Task: estimate the HSE06 on r²SCAN+rVV10 geometries result for La-substituted polar orthorhombic ZrO2 with La on 6.25% of cation sites and 1.56% of the O sites vacant to compensate it ((111) film at -3% biaxial strain, one quasi-random Zr30La2O63 cell, lowest unconstrained path found for polarization reversal in 32 formula units).
Answer: calculated band-gap energy (at the transition state) 4.51 eV

Q: What does RPBE give for Nb on Mo's site next to O on S's site in 2H-MoS2 (space group P63/mmc) (2H polytype, at the measured lattice, charge -1, Cs symmetry, local vibrational mode: the highest of 4)?
A: The harmonic frequency is 529 1/cm.

Task: estimate the r²SCAN molecular dynamics result for one impact of a neutral 25 eV Ar atom on monolayer of WSe2 (incident along the normal, aimed at a point 0.1 Å from the middle of the widest gap between the top atoms, on a line that passes 1.81 Å from Se at the top and 1.94 Å from Se at the top, slab at 0 K, at the moment of the greatest force on the projectile) (remark: one trajectory, not a mean).
Answer: force experienced by the projectile 15.0 eV/Å, projectile–nearest Se distance 2.02 Å, projectile depth below the topmost host atom (negative if above) -0.71 Å and kinetic energy carried by the projectile 11.93 eV

Q: What does r²SCAN+rVV10 give for Ru2 cluster adsorbed on monolayer MoTe2 (lowest heaped or upright form)?
A: The minimum Ru-Ru interatomic distance in the cluster is 2.25 Å, the d_min to surface Te is 2.47 Å, the net Bader charge of the cluster is -0.05 e, the net Hirshfeld spin moment of the cluster is 3.5 Bohr magnetons and the energy to detach the cluster from the support with its shape held frozen (positive if bound) is 2.46 eV.

Task: estimate the LAK with a full core hole on r²SCAN geometries result for an O atom (neighbours Ga at 1.91 Å (which has 4 O), Zn at 1.96 Å (4 O), Zn at 2.04 Å (4 O), Zn at 2.07 Å (4 O); 2.21 Å from the defect) at an O vacancy (charge +2; the missing O was bonded to 2 Ga and 2 Zn; nearest metals Ga at 2.1 Å, Zn at 2.2 Å, Zn at 2.4 Å, Ga at 2.4 Å and Zn at 3.2 Å) in amorphous InGaZnO_x (In/Ga/Zn molar ratio 2/1/3) (remark: such values missed their lab check; a learned potential made the glass).
Answer: shift in the O K-edge absorption threshold with respect to the same atom without the defect 0.14 eV and ΔE_centroid (O K-edge XAS, relative to the same atom without the defect) 0.17 eV

Q: What does HSE06 on r²SCAN geometries give for an In atom (bonded to 6 O; 2.67 Å from the defect) at an O vacancy holding one H (charge +1; as H on metal; the missing O was bonded to 3 In and 1 Ga; nearest metals In at 2.5 Å, In at 2.5 Å, In at 2.7 Å, Ga at 2.7 Å and In at 3.0 Å) in non-crystalline In-Ga oxide of metal composition In:Ga = 1:1 (remark: such values missed their lab check, which had only other elements; a learned potential made the glass; includes a lasting rearrangement of the glass)?
A: The nuclear quadrupole interaction constant C_Q(¹¹⁵In) is -215 MHz.

Q: What does RPBE//r²SCAN+rVV10 give for the etch step *RuBr + *Br → RuBr2(g) (the Ru is an adatom, and takes Br from the terrace) on Ru(10-10) + 1.1 Br nm⁻² (terrace) (0.92 nm² cell) (remark: not checked against measurements; its electronic state is in doubt; r2SCAN+rVV10's magnetism here may be an artefact; the open-shell product is less sure)?
A: The net reaction energy after product desorption is 4.95 eV.

Q: What does r2SCAN give for one additional C atom incorporated in an amorphous W4N matrix (in one cell, at the most stable site, with nearby atoms W 2.09, W 2.17, W 2.18, W 2.28, W 2.33, W 2.37, W 2.43 Å away) (remark: a learned potential made the glass)?
A: The C Bader charge is -1.59 e, the approximate partial molar volume of carbon (per atom) is 3.5 Å3 and the max. host atom displacement (N moves most) is 1.29 Å.

Task: estimate the PBEsol + Landauer transport result for the bcc W Σ3 (112)[1-10] coherent twin boundary with P at the boundary (substituting for W, 1.36 solute atoms per nm²) (remark: the same calculation in r2SCAN missed its lab check on pure metals' clean boundaries; the functionals differ widely on the added resistance; may not be converged).
Answer: RA_doped − RA_clean 0.167 fΩ m², resistance-area product 1.13 fΩ m², mean electron reflectance 51.0 % and Landauer conductance divided by cross-sectional area 0.4514 ×10¹⁵ S/m²

Q: What does HSE06 + transition-state theory with a kT/h prefactor give for a Si dangling bond (backed by two Si and one Ge, a model of the Pb1 centre) near the interface of SiO2 on Si0.5Ge0.5(001) strained to Si (1.0 Å into the Si0.5Ge0.5 from interface 1, total charge -1, reaction: Si-H + H in a bond of the channel → bare Si + H2) (remark: one path at one site in one model; the bonds that change differ from those named; the products have a lower arrangement; this method missed its lab check)?
A: The log10 of the ZPE-corrected reverse rate constant in s⁻¹ at 125 °C is 0.1 and the log10 of the ZPE-corrected reverse rate constant in s⁻¹ at 400 °C is 5.5.

Task: estimate the transition-state theory on r²SCAN+rVV10 result for the etch step (*Si)(*SiF)SiF2 + H2O(g) → (*Si)SiF2(OH) + *SiHF (H2O breaking the Si-Si chain bond; once the site has reacted with 1 F2) on Si(110), with one F on each top Si atom (1.25 nm² cell) (remark: this method missed its lab check on barriers).
Answer: log base 10 of the number of barrier crossings per second per open site from the gas at 25 °C and 1 Torr -15.0, log base 10 of the number of barrier crossings per second per open site from the gas at 250 °C and 1 Torr -7.8, log base 10 of the number of barrier crossings per second per open site from the gas at 600 °C and 1 Torr -3.9, log₁₀[k(25 °C)/s⁻¹] for reaction from the adsorbed complex -12.8, log₁₀[k(250 °C)/s⁻¹] for reaction from the adsorbed complex -2.3 and log₁₀[k(600 °C)/s⁻¹] for reaction from the adsorbed complex 3.2

Task: estimate the binary-encounter-Bethe (BEB) theory on G0W0 levels//ωB97X-D3(BJ) result for gaseous CF3CH=CHCF3 (name: (E)-1,1,1,4,4,4-hexafluoro-2-butene) (remark: not checked against measurements).
Answer: electron-impact TICS at 200 eV 12.3 Å², electron-impact TICS at 500 eV 8.11 Å² and electron-impact TICS at 1000 eV 5.16 Å²

Task: estimate the r2SCAN result for a Ga atom (bonded to 4 O; to 5 O without the defect; 2.17 Å from the defect) at an O vacancy (charge +2; the missing O was bonded to 1 In, 2 Ga and 1 Zn; nearest metals In at 1.9 Å, Ga at 2.2 Å, Zn at 2.2 Å, Ga at 2.3 Å and Zn at 2.9 Å) in amorphous In-Ga-Zn oxide (In:Ga:Zn = 2:1:1) (remark: not checked against measurements; a learned potential made the glass; without the cell's charged background, about 0.2 eV higher per unit of positive charge; with the core hole its sign may differ).
Answer: initial-state chemical shift of the Ga 1s binding energy from its mean in the defect-free film -0.11 eV and Ga 1s binding energy shift without final-state effects, relative to the same atom in the absence of the defect 0.18 eV

Q: What does HSE06-D3(BJ)//r²SCAN+rVV10 give for the reaction Hf* + F* + Zn(C2H5)2(g) → Hf(C2H5)* + ZnF(C2H5)(g) at a top Hf atom (originally bonded to 6 F; already out on the surface, 6.3 Å from its lattice site) on fluorine-terminated m-HfO2(-111) with a F surface density of 18.3 nm⁻² (in a rebuilt form of the surface, 1.31 nm² cell) (remark: not checked against measurements; the surface has many rebuilt forms, and lower ones may exist; the surface is metastable, as it has a lower form)?
A: The reaction energy of ligand uptake is 1.03 eV.

Task: estimate the HSE06 result for a Rh-for-Ge substitution in rutile GeO2 (charge +1, spin 1, about D2h symmetry, nucleus: O with 3 Ge at 1.88 to 1.90 Å, 3.92 Å from the atom with the most spin, mean of 8 alike).
Answer: ¹⁷O principal hyperfine coupling constant (smallest in magnitude) 0.10 MHz, ¹⁷O principal hyperfine coupling constant (middle by magnitude) 0.17 MHz, largest-magnitude principal value of the ¹⁷O hyperfine tensor -1.85 MHz and core spin-polarisation contribution to A_iso(¹⁷O) 0.42 MHz

Task: estimate the r²SCAN+rVV10 result for the reaction Al(OCH3)2* + F* + CH3OH(g) → Al(OCH3)3* + HF(g) at a top Al atom (originally bonded to 3 N and 3 F) on AlN(0001) with F at three quarters of a monolayer relative to the top Al layer (1.33 nm² cell) (remark: not checked against measurements; a state may be metastable; the polar slab has an unscreened field).
Answer: reaction energy of ligand uptake 0.10 eV

Task: estimate the r2SCAN result for rhombohedral InGaZnO4 (R3m) with I substituting for 2.78% of the O (1.4×10²¹ dopants per cm³) (crystal with Ga and Zn in separate layers, periodic array of neutral dopants, site beside 1 Ga and 3 Zn, at the undoped r2SCAN lattice, no spin-orbit coupling) (remark: not checked against measurements).
Answer: doped-to-undoped band velocity ratio at the Fermi surface, corrected for supercell band folding 1, fraction of spectral weight remaining in the unfolded band at the Fermi surface (FS) 92 %, fraction of the band's weight on iodine at the Fermi surface 1.6 % and contribution of the replaced host atom to the band at the Fermi surface before doping 1.2 %

Task: estimate the r2SCAN result for an In atom (bonded to 5 O; 2.83 Å from the defect) at an O vacancy (charge +2; the missing O was bonded to 3 In; nearest metals In at 2.4 Å, In at 2.6 Å, In at 2.8 Å, In at 2.8 Å and Ga at 2.9 Å) in amorphous In-Ga oxide (In:Ga = 3:1) (remark: such values missed their lab check, which had only other elements; a learned potential made the glass).
Answer: nuclear quadrupole interaction constant C_Q(¹¹⁵In) 192 MHz and quadrupolar asymmetry parameter ηQ 0.86

Q: What does r²SCAN+rVV10 give for the band of the bend of CH bonded to two C and Ir (mixed with the C-C stretch of CH bonded to two C and Ir; the highest in wavenumber of 6 such; one mode per cell) at the reacting site after the step RuCp2 → Ru(C5H5)* + C5H5* on iridium(111) carrying a quarter monolayer of oxygen in fcc hollows, (2×2) (1.0 nm² cell) (remark: not checked against measurements; the product may have lower forms)?
A: The IR intensity per cell from the dynamic dipole normal to the surface is 0.0 km/mol.

Q: What does r²SCAN on r²SCAN+rVV10 geometries give for a surface O atom (bonded to H and Ge, and to Al of the adsorbate; 0.1 Å below the adsorbate-free surface's top heavy atom) beside the adsorbed product of the step O-H* + AlMe2(OiPr) → O-AlMe(OiPr)* + CH4 on Ge(100)(2×1) with 0.5 ML OH and 0.5 ML H paired on each dimer, with OH confined to one side of the row (coverage 0.78 per nm²) (remark: the product may have lower forms)?
A: The net Bader charge of the oxygen atom in the ground state is -1.34 e and the atoms-in-molecules (AIM) charge on O with the core vacancy present and its charge counted is -0.84 e.

Task: estimate the G0W0@ωB97X-D3(BJ)//ωB97X-D3(BJ) result for gaseous Ir(dmae) (name: (2-dimethylaminoethoxo)iridium) (remark: not checked against measurements).
Answer: electron binding energy of occupied level 19, numbered downward from the highest with degenerate levels taken together 23.7 eV, electron binding energy of occupied level 20, numbered downward from the highest with degenerate levels taken together 23.9 eV, electron binding energy of occupied level 21, numbered downward from the highest with degenerate levels taken together 29.0 eV and electron binding energy of occupied level 22, numbered downward from the highest with degenerate levels taken together 29.9 eV

Task: estimate the HSE06 result for a defect pair of a C vacancy and a B-for-C substitution in 4H-SiC (space group No. 186) (on the quasi-cubic site of C and the quasi-cubic site of C, net spin 0 μB at charge +1 and 1 μB at charge 0) (remark: such barriers missed their lab check, and real ones can be far lower).
Answer: electron capture barrier from Marcus theory (initial charge state +1) 0.13 eV, hole capture barrier Eb (classical, CCD, initial charge state q = 0) 0.85 eV and Marcus activation energy for hole capture by the defect in charge state 0 0.72 eV

Task: estimate the r²SCAN with HSE06 band edges + a polaron self-interaction correction result for Zr on Al's site in InAlP2 (space group P-4m2) (remark: less sure for a partly filled d or f shell; this method missed its lab check).
Answer: (0/+) thermodynamic transition level above the valence band edge 1.45 eV and (0/+) thermodynamic transition level below the conduction band edge 0.82 eV

Q: What does r²SCAN ΔSCF on r²SCAN+rVV10 geometries give for a Cl atom (bonded to Mo, and to 2 Zn of the surface) of intact adsorbed MoO2Cl2 on wurtzite ZnO(10-10) bearing 11.9 F per nm² after fluorination (coverage 0.75 per nm²) (remark: not checked against measurements; the surface is metastable, as it has a lower form; partly dissociated, with a bond stretched by over 18%; at best metastable, as a reacted form is lower; a bond of the surface opens)?
A: The Cl 2p3/2 core-electron binding energy shift (ΔCEBE) relative to Cl bound to Mo in an isolated MoO2Cl2 molecule is -1.39 eV, the initial-state contribution to the Cl 2p3/2 core-level shift relative to Cl bonded to Mo in gas-phase MoO2Cl2 is -0.07 eV and the final-state contribution to the Cl 2p3/2 core-level shift relative to Cl bonded to Mo in gas-phase MoO2Cl2 is -1.32 eV.

Task: estimate the r²SCAN-D4/SMD//B3LYP-D4 result for the wet-etch step in which aqueous F⁻ breaks the Si-O bond of the SiO2 cluster model Si(OH)F2-OSiH3 (4 further explicit waters, etchant at 1 mol/L, associative path) (remark: this method missed its lab check; in ωB97M-V/SMD it lies below a neighboring minimum, so is no barrier from that side; the vibrations don't confirm a saddle).
Answer: relative Gibbs energy of TS1 (Si-F formation, 25 °C, separated reactants taken as zero) 5.6 kJ mol⁻¹

Task: estimate the LAK on r²SCAN geometries result for a Zn atom (neighbours O at 2.00, 2.06, 2.08, 2.15 and 2.15 Å; nearest metal Zn at 3.04 Å; 2.56 Å from the defect) at interstitial H (charge +1; as a hydroxyl; nearest metals In at 2.4 Å, In at 2.4 Å, Ga at 2.4 Å, Zn at 2.6 Å and Zn at 3.2 Å) in amorphous InGaZnO_x (In/Ga/Zn molar ratio 3/1/2) (remark: such values missed their lab check; a learned potential made the glass).
Answer: QCC C_Q for Zn-67 -8.2 MHz and quadrupolar asymmetry parameter ηQ 0.64

Task: estimate the r²SCAN with half a core hole result for an O atom (of a hydroxyl; neighbours Ga at 1.97 Å (which has 5 O), Ga at 1.99 Å (6 O); H at 0.970 Å; 0.97 Å from the defect) at interstitial H (charge +1; as a hydroxyl; nearest metals Ga at 2.5 Å, Ga at 2.5 Å, Ga at 2.7 Å, Ga at 3.3 Å and Ga at 3.5 Å) in non-crystalline In-Ga oxide of metal composition In:Ga = 1:2 (1 eV broadening, energy scale calibrated to ZnO's measured peak) (remark: not checked against measurements; a learned potential made the glass).
Answer: O K-edge absorption intensity at the top of peak 1 of 3 (as a cross section) 1.44 Mb, oxygen K-edge photoabsorption cross section at peak 2 of 3 1.13 Mb and oxygen K-edge X-ray absorption cross section at peak 3 of 3 0.51 Mb

Q: What does PBEsol on r²SCAN geometries give for an extra P atom in amorphous TaB2 (relaxed from the largest voids, mean over sites) (remark: not checked against measurements; a learned potential made the glass)?
A: The solution energy with bulk phosphorus as the reference state is 0.78 eV.

Q: What does PBEsol give for the band of the scissor of NH2 bonded to Hf (mixed with the scissor of NH2 bonded to Si; one mode per cell) at the reacting site before the step N-Hf(NH2)(NMe2)2* + NH3 → N-Hf(NH2)2(NMe2)* + HNMe2 (earlier: Hf(NMe2)4 binds at N-H and loses NMe2 as HNMe2, then NH3 replaces the grafted group's NMe2 with NH2, releasing HNMe2) on NH2/NH-terminated β-Si3N4(0001) (6.0 NH2 nm⁻², 6.0 NH nm⁻²) (1.5 nm² cell) (remark: not checked against measurements; rough, from few k-points)?
A: The IR intensity per cell summed over both in-plane directions is 25 km/mol.

Q: What does rev-vdW-DF2 give for the decomposition of chemisorbed or physisorbed CH2CCHC(CH2)O to surface-bound CH2C(O)CHCCH and H on Al/Ru-terminated RuAl(110) (remark: this method missed its lab check)?
A: The reaction barrier measured from the adsorbed reactant is 0.19 eV.

Q: What does r²SCAN with HSE06 band edges give for a Ta-for-Si substitution in Si2CN4 (space group No. 41) (with chemical potentials relative to the elements of -3.38 eV for Ta and -2.98 eV for Si) (remark: the host itself is unstable; the chemical potentials are unsure; an unsure finite-size correction; not checked against measurements)?
A: The formation energy E_f of the defect with charge -3 for a Fermi level at the top of the valence band is 17.32 eV.

Task: estimate the transition-state theory on r²SCAN+rVV10 result for a single Ni atom adsorbed at an A-type, square-microfaceted step of Os(0001) (remark: this method missed its lab check on barriers; the program warned about an electronic state).
Answer: hop frequency per pathway on the terrace at 25 °C 380000 s⁻¹, hop frequency per pathway on the terrace at 100 °C 9.7e+06 s⁻¹, hop frequency per pathway on the terrace at 250 °C 3.9e+08 s⁻¹ and hop frequency per pathway on the terrace at 400 °C 3.1e+09 s⁻¹